Calculated properties

[DD-r2SCANH] Ca5(BO3)3F (Cm): calculated bandgap energy = 8.07 eV
[DFT-HSE06] rubidium gold telluride (RbAu3Te2) (P-3m1): calculated bandgap energy = 1.85 eV